First-principles data

Q: What does r2SCAN give for Ti4SnGeN2 (space group P-6m2)?
A: The mean imaginary part of the interband dielectric function from 800 to 2500 nm is 36.

Task: estimate the r2SCAN+rVV10 result for La₃ZnN (space group Pnma).
Answer: ρλ product along the least favorable axis 63.6 ×10⁻¹⁶ Ω m²

Q: What does r2SCAN give for NiPd₃Cu₁₂ (space group P4/mmm)?
A: The unscreened Drude plasma frequency ħω_p is 6.63 eV, the lowest of the three principal unscreened plasma energies is 6.54 eV, the negative of the ratio of the real to the imaginary part of the permittivity at 633 nm is 0.63, the fraction of incident sunlight absorbed by an opaque specimen is 32 %, the fraction of daylight transmitted by a 10-nm-thick film is 28 % and the spectral extent of optical hyperbolicity is 0.00 eV.

Q: What does r2SCAN give for GdCrS₃ (space group Pnma)?
A: The density of states effective mass for electrons is 0.56 m_e, the conduction band effective density of states Nc at room temperature is 1.1e+19 per cm³, the ΔE to next CB (same spin) is 0.38 eV, the hole effective mass mh* is 0.58 m_e, the hole density-of-states effective mass is 0.68 m_e and the effective density of states at the valence band edge at room temperature is 1.4e+19 per cm³.

Q: What does HSE06 give for TaP₂O₇ (space group Pa-3)?
A: The computed bandgap energy is 1.52 eV.

Q: What does r2SCAN+rVV10 give for Y₃CoTe (space group P2₁/m)?
A: The absolute local spin moment on Co including SOC is 1.49 μB.

Q: What does r2SCAN give for Cu₂Au₈Al₃ (space group Cmmm)?
A: The formation enthalpy is -0.18 eV per atom.

Q: What does r2SCAN give for FeNi₃ (space group P6₃/mmc) (remark: metallic, and in good metals electrons carry most of the heat)?
A: The bulk/shear modulus ratio is 2.16, the longitudinal wave velocity is 6.21 km/s, the S-wave velocity VS is 3.32 km/s, the mean sound speed is 3.71 km/s, the T_Debye is 499 K and the minimum phonon thermal conductivity is 1.5 W/(m·K).
Experiment gives FeNi3 (phase not stated) a Debye temperature of 400 K (calorimetric, approximate value, specific heat).

Q: What does r2SCAN+rVV10 give for Rb₂TcI₄Br₂ (space group I4/mmm)?
A: The Tc quadrupolar coupling constant CQ (absolute value) is 8.22 MHz, the highest-frequency Tc NQR line is 1.37 MHz, the electric field gradient Vzz at I is 47.9 ×10²¹ V/m², the I-site field-gradient asymmetry parameter is 0.07, the I quadrupolar coupling constant CQ (absolute value) is 796 MHz and the highest-frequency I NQR line is 239 MHz.

Task: estimate the r2SCAN result for Co4PdSe8 (space group F-43m).
Answer: magnetic moment 0.00 μB per atom

Task: estimate the r2SCAN shifted to the HSE06 gap result for SrZrSi₃O₉ (space group P-6c2).
Answer: energy at which direct absorption first reaches 1 per micrometre 6.77 eV, computed absorption onset relative to the band gap 0.25 eV, energy at which direct absorption first reaches 10 per micrometre 7.09 eV, absorption coefficient at 589 nm from direct transitions 0.00 per μm and ideal PCE at 0.5 μm absorber thickness (direct transitions only) 0.0 %

Task: estimate the r2SCAN+rVV10 result for Rb₃U₃VS₈ (space group R-3m).
Answer: computed electronic band gap Eg with SOC included 0.00 eV